{"compound": "transition state in the aqueous cleavage of Ga-N in the GaF₂(H₂O)-NHGa(OH)₂(H₂O) model cluster of GaN by the OH⁻ ion", "system": "3 further explicit waters, etchant at 1 mol/L, hydrolysis; at this point: Ga-N breaks", "method": "ωB97M-V/SMD//B3LYP-D4", "Ga-N Wiberg bond order (bond to the leaving group)": 0.11, "IAO charge on the central Ga atom [e]": 1.41, "intrinsic atomic orbital (IAO) charge of the departing nitrogen [e]": -0.99}
{"compound": "second transition state (TS2) in the mechanism by which HCl cleaves the Ga–N bond of Ga(OH)F(H₂O)-NHGa(OH)₂(H₂O) (a cluster representing GaN) in water", "system": "3 further explicit waters, etchant at 1 mol/L, its parts already together, a path on which the metal first binds the new group; at this point: Ga-N breaks", "method": "ωB97M-V/SMD//B3LYP-D4", "Ga-N Wiberg bond order (bond to the leaving group)": 0.08, "IAO charge on the central Ga atom [e]": 1.24, "intrinsic atomic orbital (IAO) charge of the departing nitrogen [e]": -0.99}
{"compound": "intermediate (INT) along the aqueous-phase pathway for Ga–N bond breaking by F⁻ in the Ga(OH)F(H₂O)-NHGa(OH)₂(H₂O) cluster model of GaN", "system": "3 further explicit waters, etchant at 1 mol/L, a path on which the metal first binds the new group; at this point: with the bond whole and a new group other than water on the metal", "method": "ωB97M-V/SMD//B3LYP-D4", "Ga-N Wiberg bond order (bond to the leaving group)": 0.55, "IAO charge on the central Ga atom [e]": 1.44, "intrinsic atomic orbital (IAO) charge of the departing nitrogen [e]": -0.96}